At the r²SCAN+rVV10 level, glassy In-Sn-O (cation ratio In:Sn = 83:17) (remark: a learned potential made the glass) shows a 300 K min. thermal conductivity (Cahill-Pohl) of 0.89 W m-1 K-1, a κ_min (Cahill-Pohl, high-T limit) of 0.99 W m-1 K-1, a longitudinal acoustic velocity of 4.95 km/s and a S-wave velocity of 2.48 km/s. At the r²SCAN+rVV10 level, glassy SiC (atomic ratio Si:C = 38:62, 2.324 g/cc) (remark: a learned potential made the glass) shows a 300 K min. thermal conductivity (Cahill-Pohl) of 1.5 W m-1 K-1, a κ_min (Cahill-Pohl, high-T limit) of 2.1 W m-1 K-1, a longitudinal acoustic velocity of 9.52 km/s and a S-wave velocity of 5.78 km/s. According to r²SCAN+rVV10, glassy AlSrOx (Al:Sr = 74:26) (remark: a learned potential made the glass; this method failed its lab check; its conductivities tend to be low) has an Allen–Feldman thermal conductivity κ_AF at 300 K of 0.957 W m-1 K-1 and a thermal diffusivity κ/(ρc) at 300 K of 0.442 mm²/s. At the HSE level, P substituting for O (P_O) in glassy HfO (atomic ratio Hf:O = 33.3:66.7) (remark: this method missed its lab check; a learned potential made the glass) shows a trap level σ over sites (vertical transition 0 → +1, energies from E_v) of 0.84 eV, a trap level σ over sites (vertical transition 0 → -1, energies from E_v) of 0.60 eV and a trap level σ over sites (vertical transition -1 → 0, energies from E_v) of 0.31 eV.